First-principles data

According to DFT-r2SCAN, hexagonal AlPdNiHf [P63mc] has a mean imaginary dielectric constant ε₂ due to interband transitions at wavelengths of 800 to 2500 nm of 22. According to r2SCAN+rVV10, monoclinic Bi4I [C2/m] has a stiffness coefficient c11 of 41.0 GPa, a stiffness coefficient c12 of 22.2 GPa, a stiffness coefficient c13 of 20.1 GPa, a stiffness coefficient c22 of 56.0 GPa, a stiffness coefficient c23 of 15.1 GPa and a stiffness coefficient c33 of 58.4 GPa.